DFT (LDA) run on (10-11)-oriented Cu4Al surface (#166), slab thickness = 4.5 Å finished: work function Φ = 4.65 eV
r2SCAN+D3(BJ)+SOC run on (100)-oriented orthorhombic Ag3Sn surface, slab thickness = 7.3 Å (remark: doubtful: it includes the strain energy of another functional's geometry) finished: E_surf = 1.03 J m-2
r2SCAN+D3(BJ) run on (110)-oriented zinc-blende mercuric telluride surface, slab thickness = 11.5 Å finished: conduction band minimum below the vacuum level = 4.30 eV [experiment: HgTe (F-43m): electron affinity 5.5 eV]
DFT-PBEsol run on TiSn2Se6, 2D form finished: work function Φ = 5.78 eV
DFT-PBEsol run on (010)-oriented CdPbO2 surface (#11), slab thickness = 4.0 Å finished: average nearest-neighbor distance ⟨dNN⟩ = 2.033 Å, film thickness measured between the outermost atomic centers = 2.283 Å, separation of the closest pair of atoms = 1.991 Å
DFT-r2SCAN run on (100)-oriented V3B4 surface (#71), slab thickness = 4.4 Å finished: density of electronic states g(E) within roughly 0.2 eV on either side of the Fermi level = 0.519 states/eV per atom
DFT-PBE run on BaSr2Ti3O9 (#164) finished: E_form = -3.14 eV per atom
DFT (LDA) run on VTaNbC3 (P3m1) finished: density of electronic states g(E) within roughly 0.4 eV on either side of the Fermi level = 0.439 states/eV per atom
DFT-PBE run on MgB2TiO6 (R-3), In substituting for Mg, 1 in 4 (remark: doubtful) finished: substitution energy E_sub = 3.80 eV
DFT-r2SCAN run on Al4P3As (#115), neutral point defect Vac_P (site 2 of 2), +1.5% biaxial strain in the (001) plane, 32-atom supercell finished: max. atomic spin moment ms = 0.062 Bohr magnetons
rev-vdW-DF2 run on rhombohedral antimony(III) telluride (#166), point defect Cd_Sb, 1/14 substitution finished: calculated max. energy gap near EF = 0.284 eV, calculated E_gap (HOMO-LUMO) = 0.000 eV [experiment: undoped Sb2Te3 (rhombohedral, R-3m): band gap 0.3 eV]
DFT-PBEsol run on LiBaGaP2 (#119) finished: hole effective mass mh* harmonically averaged over directions = 0.253 mₑ